DFT results

crystal & system & theory & remark & result \\
\hline
fluorosilicate glass (SiOF) with 7 atomic percent fluorine (model composition Si₃₆F₈O₆₈) & reaction Si-F + HF → Si-F + HF of one molecule with one Si-F bond, at one 1.59 Å bond picked for a low product, with the attacked Si bonded to 1 F and 3 O, and the leaving F to 1 Si & PBE0-D3(BJ) on r²SCAN+rVV10 geometries & the glass is a bond-switching model & calculated E_LUMO − E_HOMO at Γ for the starting cell without the molecule 8.47 eV; calculated Eg(Γ) of the cell in the reactant complex 8.47 eV; calculated Eg(Γ) at the transition state 8.43 eV; calculated supercell band gap at Γ in the product state 8.47 eV \\
Zn₂SiO₄ glass & reaction Si-O + H2O → Si-OH + H-O of one molecule with one Si-O bond, at one 1.59 Å bond picked for a low product, with the attacked Si bonded to 4 O, and the leaving O to 1 Si and 1 Zn at an angle of 145° to the bond & PBE0-D3(BJ) on r²SCAN+rVV10 geometries & a learned potential made the glass; the molecule splits at another bond first & calculated supercell band gap at Γ in the product state 4.85 eV \\
amorphous SrTiO3 & reaction Sr-O + H2O → Sr-OH + H-O of one molecule with one Sr-O bond, at one 2.63 Å bond picked for a low transition state, with the attacked Sr bonded to 7 O, and the leaving O to 1 Ti and 3 Sr at angles of 90°, 118° and 145° to the bond & r²SCAN+rVV10 & a learned potential made the glass; the attacked bond doesn't fully break & calculated Eg(Γ) at the transition state 3.46 eV; calculated supercell band gap at Γ in the product state 3.47 eV \\
La₂O₃ glass & reaction La-O + HF → La-F + H-O of one molecule with one La-O bond, at one 2.39 Å bond picked for a low transition state and for a low product, with the attacked La bonded to 6 O, and the leaving O to 3 La at angles of 105° and 106° to the bond & PBE0-D3(BJ) on r²SCAN+rVV10 geometries & a learned potential made the glass; the molecule falls apart with no barrier; the attacked bond doesn't fully break & calculated supercell band gap at Γ in the product state 5.74 eV \\
La₂Si₂O₇ glass & reaction La-O + HF → La-F + H-O of one molecule with one La-O bond, at one 2.46 Å bond picked as typical, with the attacked La bonded to 6 O, and the leaving O to 1 Si and 2 La at angles of 120° and 132° to the bond & PBE0-D3(BJ) on r²SCAN+rVV10 geometries & a learned potential made the glass; the molecule falls apart with no barrier & calculated supercell band gap at Γ in the product state 6.79 eV \\
Si₂N₂O glass & reaction Si-N + NH3 → Si-NH2 + H-N of one molecule with one Si-N bond, at one 1.75 Å bond picked as typical, with the attacked Si bonded to 4 N, and the leaving N to 3 Si at angles of 90° and 151° to the bond & PBE0-D3(BJ) on r²SCAN+rVV10 geometries & a learned potential made the glass; the highest of 2 saddles; leaves out any barrier to the bond's final parting & calculated Eg(Γ) at the transition state 5.06 eV \\
ZrO₂ glass & reaction Zr-O + H2 → Zr-H + H-O of one molecule with one Zr-O bond, at one 2.07 Å bond picked for a low transition state, with the attacked Zr bonded to 6 O, and the leaving O to 3 Zr at angles of 126° and 129° to the bond & PBE0-D3(BJ) on r²SCAN+rVV10 geometries & a learned potential made the glass; the attacked bond doesn't fully break; a higher saddle may lie on the way & calculated Eg(Γ) at the transition state 5.64 eV \\
HfO₂ glass & reaction Hf-O + NH3 → Hf-NH2 + H-O of one molecule with one Hf-O bond, at one 2.2 Å bond picked as typical, with the attacked Hf bonded to 6 O, and the leaving O to 4 Hf at angles of 99°, 102° and 105° to the bond & PBE0-D3(BJ) on r²SCAN+rVV10 geometries & a learned potential made the glass; the attacked bond doesn't fully break & calculated Eg(Γ) at the transition state 5.17 eV; calculated supercell band gap at Γ in the product state 6.08 eV \\